Simulation summary

At the r2SCAN meta-GGA level, orthorhombic Ga2MnSc [Cmcm, #63] shows a principal EFG component Vzz at the Sc site of 0.31 ×10²¹ V/m², an asymmetry parameter of the electric field gradient at Sc of 0.16, a magnitude of the Sc quadrupole coupling constant of 1.64 MHz, a highest pure quadrupole resonance frequency of scandium of 0.350 MHz, a principal EFG component Vzz at the Mn site of -2.24 ×10²¹ V/m² and an asymmetry parameter of the electric field gradient at Mn of 0.91. According to r2SCAN meta-GGA, MoNi2Rh6 [C2/m] has a Mo 4d PDOS at EF (states/eV/Mo atom) of 0.48, a Ni 3d PDOS at EF (states/eV/Ni atom) of 1.08 and a Rh 4d PDOS at EF (states/eV/Rh atom) of 0.99. According to r2SCAN meta-GGA, tetragonal RhRuNbGe [I-4m2, #119] has an interband ε2 at 0.5 eV of 48, an interband ε2 at 0.75 eV of 38, an interband ε2 at 1 eV of 26, an interband ε2 at 1.25 eV of 25, an interband ε2 at 1.5 eV of 32 and an interband ε2 at 2 eV of 28. According to r2SCAN+rVV10, trigonal TmCaRbBr6 [P-31c, #163] (remark: 4f levels left out) has an energy above hull (E_hull) of 11 meV/atom and a mass per unit volume of 3.88 g/cm3. At the r2SCAN meta-GGA level, orthorhombic SnLa2Si [Amm2, #38] shows a heat of formation of -0.83 eV atom⁻¹. At the r2SCAN meta-GGA level, rhombohedral CoV3Ta2 [R-3m, #166] shows a ρ × λ (worst axis) of 13.4 ×10⁻¹⁶ Ω m² and a spin polarization P of the electric current of -3 %. At the r2SCAN+rVV10 level, rhombohedral Y3Ca5Se8 [R-3m, #166] (remark: metallic, and in good metals electrons carry most of the heat) shows a bulk/shear modulus ratio of 1.53, a longitudinal elastic wave velocity (vl) of 5.13 km s⁻¹, a transverse elastic wave velocity vt of 3.03 km s⁻¹, a Debye-averaged speed of sound of 3.36 km s⁻¹, a ΘD of 344 K and a minimum lattice thermal conductivity of 0.74 W m-1 K-1. At the r2SCAN meta-GGA level, tetragonal Ni2ErSi2 [I4/mmm, #139] shows a mean Bader charge on erbium atoms of 1.66 e, a mean Bader charge on nickel atoms of -0.62 e and a mean Bader charge on silicon atoms of -0.21 e. According to r2SCAN meta-GGA, triclinic MoTa2Ti4 [P-1, #2] has a D(EF) of 1.25 per eV per atom. According to r2SCAN meta-GGA, tetragonal AlCo5Zr2B2 [P4/mbm, #127] has an occupation n_2p per B atom of 2.7 and a B 2p-band center vs. EF (occupied states) of -4.36 eV. According to r2SCAN meta-GGA, cubic Ag4MgSr [F-43m, #216] has a modulus of rigidity (G) of 17.7 GPa, a Young's modulus of 48.5 GPa, a Poisson's ratio σ of 0.37, a mass per unit volume of 6.97 g/cm3, a bulk modulus of elasticity of 62.4 GPa and an A^U of 0.14. According to r2SCAN+rVV10, orthorhombic Ce2LiCsS4 [Cmcm, #63] has a magnetic moment per atom of 0.00 Bohr magnetons per atom. At the r2SCAN meta-GGA level, CaIrO3-type Al2O3 shows a mean Bader charge on aluminum atoms of 2.59 e and a mean Bader charge on oxygen atoms of -1.73 e. According to r2SCAN+rVV10, BaSbI [Cmcm] has an atomic volume of 40.7 Å3/atom. At the r2SCAN meta-GGA level, cubic CuSe [F-43m, #216] shows an ε′(633 nm) of -5.7 and a dielectric loss factor ε″ at 633 nm wavelength of 1.3. According to r2SCAN meta-GGA, Ta4BP [P4/mcc] has a principal EFG component Vzz at the Ta site of -10.8 ×10²¹ V/m², an asymmetry parameter of the electric field gradient at Ta of 0.63, a magnitude of the Ta quadrupole coupling constant of 827 MHz, a highest pure quadrupole resonance frequency of tantalum of 170 MHz, a principal EFG component Vzz at the B site of 1.22 ×10²¹ V/m² and an asymmetry parameter of the electric field gradient at B of 0.00. According to r2SCAN meta-GGA, rhombohedral Pt6Y2P [R-3m, #166] has a colour parameter L* of 81, a CIE a* of 0.00, a CIE b* of 2 and a colour coordinate C* (CIELAB) of 2. At the r2SCAN+rVV10 shifted to the HSE06 gap level, alpha-Hg3K2Ge2S8 shows a refractive index na at 589 nm of 2.51, a refractive index for 589 nm light polarised parallel to the b-axis of 2.50 and a refractive index n in the crystallographic c direction at λ = 589 nm of 2.24. At the r2SCAN meta-GGA level, cubic RuFeZrHf [F-43m, #216] shows an unscreened plasma energy of the conduction electrons of 3.79 eV, an energy of the lowest plasmon mode of 13.11 eV, an absorptance averaged over the solar spectrum in the opaque limit of 45 %, a T_lum (film thickness 10 nm) of 19 % and an average interband ε₂ between 800 and 2500 nm of 36. According to r2SCAN meta-GGA, hexagonal In2Pd4GdCa [P-6m2, #187] has an average atomic basin volume of calcium from Bader analysis of 13.6 Å^3, an average atomic basin volume of gadolinium from Bader analysis of 17.6 Å^3, an average atomic basin volume of palladium from Bader analysis of 22.7 Å^3 and an average atomic basin volume of indium from Bader analysis of 21.4 Å^3. At the r2SCAN meta-GGA level, orthorhombic AgGd2KS4 [Cmcm, #63] shows an energy separation to the next valence band of the same spin of 0.07 eV. At the r2SCAN meta-GGA level, monoclinic PdNi3Ti2HfAs4 [Pm, #6] shows a Drude plasma energy ħΩ_p of 0.93 eV, a root-mean-square Fermi velocity of 1.64 ×10⁵ m/s, a ρλ of 101 ×10⁻¹⁶ Ω m², a plasma frequency along the direction where it is lowest of 0.63 eV, a largest principal value of ωp of 1.13 eV and a best-axis ρλ of 64.3 ×10⁻¹⁶ Ω m². According to r2SCAN meta-GGA, monoclinic AlGaMg2 [P21/m, #11] has an atomic volume of 20.4 Å3/atom. At the r2SCAN+rVV10 level, orthorhombic Ba(OH)2·H2O [Pmc21, #26] shows a principal EFG component Vzz at the Ba site of 10.5 ×10²¹ V/m², an asymmetry parameter of the electric field gradient at Ba of 0.52, a magnitude of the Ba quadrupole coupling constant of 59.8 MHz and a highest pure quadrupole resonance frequency of barium of 31.2 MHz.